Computed values

- FeLaN3 (C2/m): r2SCAN + spin-orbit coupling MCA constant 0.34 MJ/m³, E_MCA 0.17 meV per magnetic atom
- CrNi2Pt (I-4m2): r2SCAN + spin-orbit coupling MCA constant -5.52 MJ/m³, E_MCA -1.7 meV per magnetic atom, spin magnetization 0.09 T